Calculated properties

F at the Σ9 (221)[1-10] symmetric tilt grain boundary in fcc Cu, 1.3 solute atoms per nm²; DFT-PBEsol (remark: the same calculation in r2SCAN missed its lab check); E_seg at the most stable site (reference: most stable site in bulk Cu, negative = bound) -0.71 eV
gaseous cyclo[CH2CH2CH2CHCH], partial pressure 10 Pa in 100 Pa of N2; unimolecular rate theory on ωB97M(2)//PBE0-D3(BJ) (remark: the same calculation in ωB97M-V missed its lab check on main-group rates; faster routes may be missing); base-10 logarithm of the total one-step unimolecular dissociation rate in s⁻¹ at 100 °C -22.0; base-10 logarithm of the total one-step unimolecular dissociation rate in s⁻¹ at 200 °C -14.7; base-10 logarithm of the total one-step unimolecular dissociation rate in s⁻¹ at 300 °C -9.9; base-10 logarithm of the total one-step unimolecular dissociation rate in s⁻¹ at 400 °C -6.5; temperature at which the total single-step unimolecular decomposition rate constant reaches 0.01 s⁻¹ 600 °C
amorphous In-Ga-Zn oxide (In:Ga:Zn = 1:1:2), Zn atom (with a share of the trapped electrons; neighbours O at 1.93, 2.01 and 2.04 Å; nearest metal Zn at 2.47 Å; 2.51 Å from the defect) at interstitial H (charge -1; as a hydroxyl; nearest metals Ga at 2.3 Å, Zn at 2.4 Å, Zn at 2.5 Å, Ga at 2.6 Å and In at 2.8 Å); LAK on r2SCAN geometries (remark: such values missed their lab check; a learned potential made the glass; metals trap two of the electrons, and in HSE06 such forms are almost never as stable as charge +1; includes a lasting rearrangement of the glass; the sign means little, as η is near 1); zinc-67 quadrupolar coupling C_Q -20.9 MHz; electric field gradient asymmetry parameter 0.92
W(NtBu)2(NMe2)2 adsorbed on bare Mo(110), molecularly adsorbed at 0.65 per nm²; rev-vdW-DF2 (remark: partly dissociated, with a bond stretched by over 18%; at best metastable, as a reacted form is lower in r2SCAN+rVV10); shortest W(adsorbate)-Mo(surface) bond length 2.68 Å
Si-I, (B_Si + F_i) complex, most stable configuration of each charge state; DFT-HSE06; V_rel (q = 0) -5.0 Å³; (dE_f/dε_∥)_min over orientations, (001) biaxial strain, tension positive, q = 0 29 meV/%; maximum dE_f/dε over defect orientations for biaxial tensile strain in the (001) plane, charge state 0 44 meV/%; lowest slope of formation energy vs. tensile strain among defect orientations, uniaxial stress along [110], charge 0 -32 meV/%; highest slope of formation energy vs. tensile strain among defect orientations, uniaxial stress along [110], charge 0 67 meV/%
amorphous SiO2 bearing 4.1 OH groups per square nanometer, N atom (in C12H31MoN4; bonded to C and Mo; accepting an H bond from O; one of 2 alike) of reacted Mo(NtBu)2(NMe2)2 (turned into C12H31MoN4 (with H from the slab, on O)), areal coverage of 0.34 per square nanometer; r2SCAN ΔSCF on r2SCAN+rVV10 geometries (remark: not checked against measurements; one small patch, and a learned potential made the glass; the surface is metastable, as it has a lower form; other products may be lower); core-level N 1s binding-energy shift (relative to N bonded to C and Mo in gaseous Mo(NtBu)2(NMe2)2) 0.20 eV; initial-state part of the N 1s shift (relative to N bonded to C and Mo in gaseous Mo(NtBu)2(NMe2)2) 0.77 eV; final-state (screening) part of the N 1s shift (relative to N bonded to C and Mo in gaseous Mo(NtBu)2(NMe2)2) -0.57 eV
4H-SiC with SiO2 films on its polar faces (model 2), C atom (bonded to 3 Si at 1.78 to 1.79 Å; 0.0 Å from the defect's centre; 0.8 Å into the 4H-SiC from the interface at the C face (000-1) of 4H-SiC) at a C dangling bond (backed by three Si) (charge -1; 0.8 Å into the 4H-SiC from the interface at the C face (000-1) of 4H-SiC) in a stack; r2SCAN ΔSCF on HSE06 geometries (remark: atoms' shifts narrowly missed their lab check; one small model of the interface); C 1s core-level shift relative to the mean binding energy inside defect-free 4H-SiC -2.18 eV
Mg substituting for Cu at the (101)[010] symmetric tilt grain boundary in θ-CuAl2, 1.08 at/nm² of solute; DFT-r2SCAN (remark: a lower structure of the clean boundary exists); minimum Mg-Cu distance 2.55 Å; minimum Mg-Al distance 2.68 Å; dilation normal to the GB plane relative to the clean GB 0.10 Å
bixbyite (Ia-3) In2O3 with a hydroxylated (111) face carrying bridging OH at an areal density of 3.4 nm⁻², N atom (in C6H6N; bonded to H and C, and to In of the surface) of the adsorbed product of the step OH* + aniline → NHPh* + H2O, areal coverage of 0.56 per square nanometer; r2SCAN+rVV10 (remark: the product may have lower forms); d_N-H 1.02 Å; d_N-C 1.36 Å; N–In bond length to the surface 2.19 Å; height h above the top non-H atom of the adsorbate-free slab 0.8 Å
GaTe/α-In2Se3 heterostructure (GaSe-type monolayer on polar monolayer), 1×1 on 1×1 cells, the polar layer strained to fit, the polar layer's dipole away from GaSe-type GaTe, which lies on its sixfold side; rev-vdW-DF2 (remark: not checked against measurements); interlayer binding energy Eb 18.75 meV/Å²; distance from the top atomic plane of the lower layer to the bottom atomic plane of the upper layer 3.010 Å; electrostatic potential step ΔV (upper minus lower vacuum) -0.675 V
Ag (Fm-3m, no. 225), neutral V_Ag defect; r2SCAN+rVV10 on rescaled r2SCAN geometries (remark: not checked against measurements); defect formation energy 0.9 eV [experiment: Ag (Fm-3m): vacancy formation energy = 1.09 eV (near the melting point, equilibrium measurements)]
gaseous TiCl4(NH3), name: amminetetrachlorotitanium; ωB97M-V//ωB97X-D3(BJ); contribution of titanium 3d atomic orbitals to the molecular orbital holding the excess electron in the relaxed anion 75 %; contribution of chlorine 3p atomic orbitals to the molecular orbital holding the excess electron in the relaxed anion 16 %; weight of the relaxed anion's excess-electron orbital outside the span of the occupied free-atom shells 8 %; excess-electron orbital RMS radius (optimised anion) 1.3 Å
(21-32) twin boundary of TaN in its WC-type structure; RPBE (remark: not checked against measurements; the cut leaves faces that lie above the crystal's plain ones); work of separation into two free surfaces 3.15 J/m2
the Σ11 (995)/(-3 -3 13)[1-10] asymmetric tilt grain boundary in fcc Rh; DFT-r2SCAN (remark: this method missed its lab check; a lower structure may exist; may depend on the cell's size); grain-boundary energy γGB 1.104 J/m2; V_exc per unit area 0.21 Å
aqueous oxidation of the Si-Si bond of SiH3-SiH3 (a cluster model of silicon) by H2O2 with HCl, 3 further explicit waters, etchant at 1 mol/L, its parts already together, an alternative to the lowest path found, multistep oxidation; r2SCAN-D4/SMD//B3LYP-D4 (remark: this method missed its lab check); ΔG‡ at 25 °C (maximum rise in G from the reactants or any prior minimum) 138.8 kJ/mol
t-Hf0.5Zr0.5O2 (001) slab in vacuum (P42/nmc, 6 cation layers), uncapped, 2×1 surface supercell, Hf and Zr each occupying every other cation plane, face indexed on a 3.6 × 3.6 × 5.2 Å lattice; r2SCAN+rVV10 (remark: not checked against measurements; it may have no barrier to the lower form; only metastable); d_1,2 (cation layers numbered from the surface, mean of both surfaces) 2.638 Å; d_2,3 (cation layers numbered from the surface, mean of both surfaces) 2.612 Å; d_3,4 (cation layers numbered from the surface, mean of both surfaces) 2.604 Å